Calculated properties

Calculations on monoclinic Ag6P2Te7S in Pm with M06-SX yield a calculated VBM–CBM gap of 0.82 eV. Calculations on monoclinic Zn2SnSe2S2 in P2 with HSEsol yield a calculated VBM–CBM gap of 1.62 eV.